DFT results

crystal & case & method & remark & O K-edge XAS peak cross-section (1st of 3 peaks) [Mb] & X-ray absorption cross-section σ at the 2nd of 3 O K-edge peaks [Mb] & O K-edge absorption cross section at the 3rd of 3 peaks [Mb] \\
\hline
a-InGaZnO$_4$ (cooling rate 270 K/ps) & O atom (neighbours Ga at 1.83 Å (which has 4 O), Zn at 2.07 Å (4 O), Zn at 2.07 Å (3 O), In at 2.14 Å (6 O); 3.06 Å from the defect) at an O vacancy (charge +2; the missing O was bonded to 1 In, 1 Ga and 1 Zn; nearest metals Zn at 2.1 Å, In at 2.5 Å, Ga at 3.0 Å, Ga at 3.1 Å and Ga at 3.5 Å), 1 eV broadening, energy scale calibrated to ZnO's measured peak & r2SCAN with a full core hole & not checked against measurements; a learned potential made the glass & 1.10 & 1.06 & 0.60 \\